Computed values

Crystal  Method  Remark  Activation energy for solute diffusion [eV]
cadmium in silver at +0.4 GPa and 550 °C  PBEsol energies in the five-frequency model  positive pressure is hydrostatic tension  1.65